DFT results

1. Na2ZnSiSe4 in I-4, (100) surface, 13.3 Å film: HSE06 hybrid DFT electron affinity χ 3.12 eV
2. Ir₇Rh₂(112̄0) surface in No. 162, 9.4 Å thick film: HSE06 hybrid DFT calculated energy band gap 0.00 eV